Simulation summary

| Compound | Symmetry | System | Theory | Remark | max. power factor/τ (T = 300 K) [×10¹⁰ W/(m K² s)] | max. power factor/τ (T = 600 K) [×10¹⁰ W/(m K² s)] | max. power factor/τ (T = 900 K) [×10¹⁰ W/(m K² s)] |
|---|---|---|---|---|---|---|---|
| YAuGe | P6₃mc, no. 186 | conduction electrons | r²SCAN + spin-orbit coupling | The undoped crystal's own electrons and holes change the coefficient by 10 μV/K or more up to 10²¹ per cm³ at 300 K, up to 10²¹ at 600 K and up to 10²¹ at 900 K, and the second set's often at heavier doping and lower temperature too. Those values hang on the overlap, and on giving electrons and holes the same relaxation time. r2SCAN can close a real gap. HSE06 gives these bands no gap | 19 | 29 | 25 |
| Ag₂CuAsO₄ | P1, no. 1 | conduction electrons | r²SCAN + spin-orbit coupling | The undoped crystal's own electrons and holes change the coefficient by 10 μV/K or more up to 10¹⁸ per cm³ at 300 K, up to 10¹⁹ at 600 K and up to 10²⁰ at 900 K, and the second set's often at heavier doping and lower temperature too. Those values hang on the gap, and on giving electrons and holes the same relaxation time. r2SCAN usually makes a gap too narrow. HSE06 gives these bands a gap of 1.07 eV | 6.4 | 16 | 26 |
| pyrochlore yttrium hafnate | Fd-3m, no. 227 | conduction electrons | r²SCAN + spin-orbit coupling | - | 3.3 | 8.7 | 15 |
| niobium oxide diiodide | C2, no. 5 | conduction electrons | HSE06 + spin-orbit coupling | - | 14 | 28 | 42 |
| AuOF | R-3 | electrons | HSE06 + spin-orbit coupling | - | 8.5 | 13 | 15 |
| Ba₂ZnTeO₆ | R-3m, no. 166 | conduction electrons | HSE06 + spin-orbit coupling | - | 2.7 | 7.5 | 13 |
| Zn2Te3O8 | C2/c | electrons | r²SCAN + spin-orbit coupling | - | 19 | 25 | 28 |
| CuAlTeSe | I2₁2₁2₁, no. 24 | conduction electrons | HSE06 + spin-orbit coupling | - | 1.7 | 6.0 | 16 |